## B6P5As in No. 8, neutral missing P atom (V_P) (site 1 of 5), 24-atom cell, μ_i = μ_i(pure element)
DFT (r2SCAN) results
remark: doubtful: the cell, or its vacuum, may be too small for this result
formation enthalpy: 4.72 eV

## ZrNb3Al2C2 in No. 156
PET-OMAD-S (machine-learned potential) results
K_0: 149 GPa

## SrSeO3 in No. 11, (100) surface, 4.2-Å-thick slab
DFT (LDA) results
remark: doubtful: it includes the strain energy of another functional's geometry
specific surface energy: 0.76 J m-2

## Sc5Al3 in No. 123
DFT-PBEsol results
volume per atom: 20.2 A^3/atom

## HfTaNb2C4 in R3m, P substituting for C (next to 3 Hf and 3 Nb), 1 in 16
DFT (r2SCAN) results
ΔE_sub: 1.34 eV

## PbCdOCl2 in No. 14, (010) surface, 6.0-Å-thick slab
SevenNet-0 (machine-learned potential) results
specific surface energy: 0.12 J m-2

## Ta6IrRh in Pm-3
DFT-PBEsol results
density of states N(E) averaged over approximately E_F ± 0.4 eV: 0.614 states/eV per atom
mixing enthalpy with respect to Pm-3n Ta3Ir and Pm-3n Ta3Rh: 0.502 meV/atom

## Zr3Nb2Ge3 in No. 193, Sn-on-Ge substitution (Sn_Ge), 1/12 substitution
optB86b-vdW results
density of states N(E) averaged over approximately E_F ± 0.4 eV: 0.602 states/eV per atom